Calculated properties

1. PbSiGe6 in Amm2: rSCAN (remark: doubtful: it includes the strain energy of another functional's geometry) ΔH_mix relative to SiGe3 (Cmcm) and PbGe3 (Cmcm) 56.57 meV atom⁻¹